{"compound": "ZrN(100) on a NbB(010) substrate", "method": "r²SCAN+rVV10", "work of separation per unit area [J/m²]": 5.59, "minimum interfacial distance [Å]": 2.21, "ΔΦ (ZrN relative to NbB) [eV]": -1.94}
{"compound": "Fm-3m ScAs(100) on I4122 CdAs2(100)", "method": "r²SCAN+rVV10", "minimum interfacial distance [Å]": 2.60, "potential step due to the interface dipole [eV]": 0.00724}
{"compound": "GaAs1−xSbx (x = 0.3125)/GaAs1−xSbx (x = 0.125) on a (001) AlAs0.875Sb0.125 substrate", "method": "HSE06+SOC", "conduction band step from GaAs0.6875Sb0.3125 to GaAs0.875Sb0.125 [eV]": -0.126, "valence band step from GaAs0.875Sb0.125 to GaAs0.6875Sb0.3125 [eV]": 0.221, "computed energy gap of GaAs0.6875Sb0.3125 [eV]": 0.862, "computed energy gap of GaAs0.875Sb0.125 [eV]": 0.956}
{"compound": "P21/m TiS3(10-1) on P42/mnm ZnF2(110)", "method": "r²SCAN+rVV10", "work of separation per unit area [J/m²]": 0.346, "minimum interfacial distance [Å]": 2.50, "potential step due to the interface dipole [eV]": 0.147}
{"compound": "Pmc21 ScAlN2(110) [wurtzite (10-10)] on P42/mnm SnO2(110), fit 2", "method": "r²SCAN+rVV10", "work of separation per unit area [J/m²]": 1.76, "minimum interfacial distance [Å]": 2.01, "potential step due to the interface dipole [eV]": -1.86}
{"compound": "GaP(100)/CuSbS2(001) heterojunction", "method": "r²SCAN+rVV10 with HSE06 band edges", "valence band step from CuSbS2 to GaP [eV]": 0.0853, "conduction band step from CuSbS2 to GaP [eV]": 0.658}
{"compound": "YMg(100) on a Sr2Si(001) substrate", "method": "r²SCAN+rVV10", "minimum interfacial distance [Å]": 2.98, "potential step due to the interface dipole [eV]": 0.919}
{"compound": "In(001) on a HoHg(100) substrate", "method": "r²SCAN+rVV10", "work of separation per unit area [J/m²]": 2.34, "minimum interfacial distance [Å]": 3.12, "ΔΦ (In relative to HoHg) [eV]": 0.601}